We ran rev-vdW-DF2 on orthorhombic Ge<sub>2</sub>NiRuSr in #22 and found that its electronic density of states near the Fermi level (within about 0.4 eV) is 0.452 states/eV per atom. We ran HISS on a (110) slab of orthorhombic Ag<sub>2</sub>S<sub>4</sub>SnTi in #31 (slab thickness = 10.5 Å) and found that its IP is 6.27 eV. We ran GGA-PBEsol on a Ga substitutional on Fe (next to 9 Fe and 3 Mn) in trigonal Co<sub>2</sub>Fe<sub>2</sub>Mn in #156 (with 25% gallium) (remark: doubtful) and found that its electronic density of states near the Fermi level (within about 0.4 eV) is 1.239 states/eV per atom, its spin polarization around the Fermi energy is -1.13 %, its net μ<sub>spin</sub> per cell is 6.856 μ_B and its largest local magnetic moment (spin contribution) is 1.998 μ_B. We ran optB86b-vdW on tetragonal NiPt<sub>2</sub>Y<sub>3</sub> in #123 (remark: doubtful: it includes the strain energy of another functional's geometry) and found that its ΔH<sub>f</sub> is -0.96 eV/atom. We ran r²SCAN on tetragonal Pt<sub>2</sub>SSe in #123 and found that its aggregate shear-wave velocity V<sub>S</sub> is 1.797 km s⁻¹ and its θ<sub>D</sub> from elastic constants is 235.0 K. When IrSbP in P21/c is calculated with PET-OMat-S (machine-learned potential), the ΔH<sub>f</sub> is -0.57 eV/atom. When a (10-10) slab of rhombohedral InLaNi<sub>2</sub> in #166 (slab thickness = 7.7 Å) is calculated with r²SCAN, the vacuum work function is 3.01 eV. When TaMo3W4B4 in Amm2 is calculated with r²SCAN, the ΔH<sub>f</sub> is -0.35 eV/atom.